Computed values

Formula & System & Functional & Remark & Activation barrier (from the adsorbed state) [eV] & Transition-state energy (relative to the separated reactants) [eV] & Reverse barrier [eV] & Overall barrier (largest rise from any state to a later one) [eV] \\
\hline
clean (001) surface of silicon with 2×1 periodicity & reaction SiH3Cl(g) → SiH2Cl* + H* (dissociative adsorption) at the two atoms of one dimer (bare Ge and bare Ge), 2.36 nm² cell & HSE06-D3(BJ)//r2SCAN+rVV10 & r2SCAN+rVV10 missed its lab check on barriers & 0.55 & -0.01 & 1.82 & 0.55 \\